- Sn2S3Se in P21/m, -0.75% biaxial strain in the (001) plane: PBE+D3(BJ) calculated band gap 0.77 eV
- alpha-tin selenide: HSE06 calculated band gap 1.02 eV [experiment: band gap 0.9 eV (Pnma, indirect)]
- Mg2LaTaO6 in R-3, +2% biaxial strain in the (0001) plane: optB88-vdW calculated band gap 4.01 eV
- In2SeS in P-6m2, +1.5% biaxial strain in the (0001) plane: GW (G0W0 from PBE) calculated band gap 0.76 eV
- AgNbO3 in Pm-3m: HSE06 calculated band gap 2.62 eV [experiment: AgNbO3 (perovskite): band gap 2.8 eV]
- tetragonal hafnium oxide: PBEsol calculated band gap 4.64 eV [experiment: HfO2 (monoclinic, P21/c): band gap 6.0 eV (approximate)]
- H$_2$CdGeO$_4$ in Pm, No. 6, under biaxial strain of -1% in the (001) plane: HSE06@PBE calculated band gap 3.04 eV
- ZrTaS$_4$ in P2/m, No. 10, lattice parameters set to TaPtS$_4$ values: r²SCAN+rVV10 calculated band gap 0.00 eV
- gamma-germanium nitride: PBEsol calculated band gap 1.85 eV
- MgCuPCl in R3m: r²SCAN+D3(BJ) calculated band gap 0.00 eV
- ordered Zr$_{0.5}$Ti$_{0.5}$PtSi$_2$ in Pm, No. 6, (010)-plane biaxial strain: +1.5%, cell clamped out of plane: MS2 calculated band gap 0.00 eV
- VLi$_8$O$_6$ in R$\bar{3}$, No. 148, under biaxial strain of +0.75% in the (0001) plane: PBE calculated band gap 0.00 eV
- Y2Ni8GaAl in Cmmm, +0.5% biaxial strain in the (010) plane: PBE calculated band gap 0.00 eV
- InCo3BiS2 in R-3m, +3% biaxial strain in the (0001) plane, other dimensions held: PBE calculated band gap 0.00 eV
- Be2Ta in Fd-3m, at 6 GPa: PW91 calculated band gap 0.00 eV
- VZrSi$_2$ in Pmc2$_1$, No. 26: vdW-DF-cx calculated band gap 0.00 eV
- ordered In$_{0.75}$Al$_{0.25}$N in Pm, No. 6, lattice parameters set to In$_3$GaN$_4$ values: HSE06 calculated band gap 1.23 eV
- B1 barium selenide: PBE0@PBE calculated band gap 3.43 eV [experiment: band gap 3.42 eV (NaCl structure, 2 K, indirect, X-Gamma)]
- TiTaC2 in P4/mmm, -1% uniaxial strain along [100]: PBEsol calculated band gap 0.00 eV
- SnCaSe$_2$Te, nanosheet: r2SCAN calculated band gap 0.00 eV
- InGa5N6 in Cm, +1% biaxial strain in the (001) plane, other dimensions held: PBEsol calculated band gap 1.15 eV
- SnZrHfS$_6$ in P3m1, No. 156, (0001)-plane biaxial strain: +2.25%, cell clamped out of plane: HSE06@PBE calculated band gap 1.84 eV
- alpha-quartz germanium dioxide: HSEsol calculated band gap 5.26 eV [experiment: band gap 6.6 eV (hexagonal, quartz type)]
- B$_3$Sb$_2$As in Imm2, No. 44, (001)-plane biaxial strain: +1.5%, cell clamped out of plane: LDA calculated band gap 0.70 eV